Simulation summary

- TiP2Se6 (R3), at a temperature of 300 K: r²SCAN+rVV10 wavenumber below which modes carry 50% of the heat in a polycrystal with 100 nm grains 43 cm-1, wavenumber below which modes carry 90% of the heat in a polycrystal with 100 nm grains 111 cm-1
- CsGdZnTe3 (Cmcm), at a temperature of 300 K: r²SCAN+rVV10 κ_L ∥ a (within one 100 nm grain) 1.4 W/m-K, lattice thermal conductivity along the b axis within a single 100 nm grain 0.35 W/m-K, c-axis lattice thermal conductivity of a single 100 nm grain 0.89 W/m-K
- AgBi2CuO2Se2 (P-4m2): r2SCAN (remark: has imaginary modes; without LO-TO splitting) highest phonon wavenumber at q = 0 (without LO–TO splitting) 412 cm-1
- α-LiSiON: r2SCAN highest polar LO phonon frequency 1110 cm-1
- MgHgS2 (R3m): r2SCAN wavenumber of the most intense infrared band 201 cm-1, intensity of the strongest infrared line 506 km/mol, total infrared intensity 1521 km/mol, highest polar LO phonon frequency 381 cm-1
- strontium nitride chloride (Sr2NCl) (R-3m): r2SCAN total (electronic + ionic) dielectric constant 13.7
- AgVTeO6 (P-31c), conduction-band electrons: HSE06+SOC highest power factor normalised by the relaxation time at room temperature 7.9 ×10¹⁰ W/(m K² s), highest power factor normalised by the relaxation time at 600 K 17 ×10¹⁰ W/(m K² s), highest power factor normalised by the relaxation time at 900 K 23 ×10¹⁰ W/(m K² s)
- BaMg2Ga2N4 (Cm): r2SCAN (remark: signs depend on the cell's orientation) d11 coefficient -0.8 pC/N, d12 coefficient 1.6 pC/N, d13 coefficient -0.5 pC/N, d15 coefficient 0.7 pC/N, d24 coefficient -1.6 pC/N, d26 coefficient 2.7 pC/N
- MgMnTeO6 (P312), at a temperature of 300 K: r²SCAN+U wavenumber below which modes carry 50% of the heat in a polycrystal with 100 nm grains 115 cm-1, wavenumber below which modes carry 90% of the heat in a polycrystal with 100 nm grains 271 cm-1
- strontium zirconate (SrZrO3) (Pnma), hole transport: HSE06+SOC highest power factor normalised by the relaxation time at room temperature 28 ×10¹⁰ W/(m K² s), highest power factor normalised by the relaxation time at 600 K 43 ×10¹⁰ W/(m K² s), highest power factor normalised by the relaxation time at 900 K 50 ×10¹⁰ W/(m K² s)
- NaCuTiS3 (Pnma), electrons: r²SCAN+SOC (remark: The undoped crystal's own electrons and holes change the coefficient by 10 μV/K or more up to 10¹⁸ per cm³ at 300 K, up to 10²⁰ at 600 K and up to 10²⁰ at 900 K, and the second set's often at heavier doping and lower temperature too. Those values, of which some even have their sign reversed, hang on the gap, and on giving electrons and holes the same relaxation time. r2SCAN usually makes a gap too narrow. HSE06 gives these bands a gap of 0.96 eV) Seebeck coefficient (1e+18 cm⁻³ doping, 300 K) -375 μV/K, Seebeck coefficient (1e+19 cm⁻³ doping, 300 K) -431 μV/K, Seebeck coefficient (1e+20 cm⁻³ doping, 300 K) -238 μV/K, Seebeck coefficient (1e+21 cm⁻³ doping, 300 K) -52 μV/K
- alpha-tin monosulfide: r²SCAN+SOC (remark: The undoped crystal's own electrons and holes change the coefficient by 10 μV/K or more up to 10¹⁸ per cm³ at 900 K, and the second set's often at heavier doping and lower temperature too. Those values hang on the gap, and on giving electrons and holes the same relaxation time. r2SCAN usually makes a gap too narrow. HSE06 gives these bands a gap of 1.17 eV) undoped thermopower at 600 K with ∇T along a -788 μV/K, undoped thermopower at 900 K with ∇T along a -623 μV/K, undoped b-axis Seebeck coefficient at 600 K -148 μV/K, undoped b-axis Seebeck coefficient at 900 K -44 μV/K, thermopower S (undoped, c direction, 600 K) -332 μV/K, thermopower S (undoped, c direction, 900 K) -251 μV/K